Simulation summary

Crystal & Symmetry & Case & Functional & Bulk modulus B [GPa] \\
\hline
NiAg4 & Immm & on the lattice of AuAg4 & DFT-r2SCAN & 69 \\
K4AuI2Cl & Imma & - & PET-OMAD-S (machine-learned potential) & 14 \\
LaAu₂InO₄ & C2/m, #12 & - & SevenNet-l3i5 (machine-learned potential) & 99 \\
Sr2Cu2TiSe5 & C2/m & - & PET-OMat-S (machine-learned potential) & 47 \\
In₇GaAs₄Sb₄ & Pm, #6 & - & PET-OMat-S (machine-learned potential) & 43 \\
KCuS & Cmcm & - & PET-MAD-S 1.6 (machine-learned potential) & 44 \\
Sn₂N₂BrI & Pmm2, #25 & - & r2SCAN+D3(BJ) & 41 \\
Ta₅Pd₂ & I4/mmm, #139 & - & DFT-PBEsol & 216 \\